Calculated properties

According to r2SCAN on r2SCAN+rVV10 geometries, a surface Si atom (bonded to 3 Si, and to C of the adsorbate; 1.9 Å below the adsorbate-free surface's top heavy atom) beside reacted HfCp2Me2 (split into C11H13ClHf (with Cl from the slab, with no bond to the surface) and CH3 (on Si)) on Si(100)-(2×1):Cl with Cl–Si–Si–Cl dimers (areal coverage of 0.85 per square nanometer) (remark: other products may be lower) has a ground-state Bader charge of Si of 0.92 e and a Bader charge of Si with the core hole (hole charge included) of -0.63 e. According to r²SCAN, V(O) in alpha-quartz SiO₂ (charge 0, atom: Si with 3 O at 1.63 to 1.64 Å and 1 Si at 2.41 Å, 1.4 Å from the defect) (remark: the vacancy's electrons may be shared out unevenly) has a ground-state Bader charge of Si of 2.43 e and a Δq_Bader(Si) relative to the pristine bulk of -0.80 e.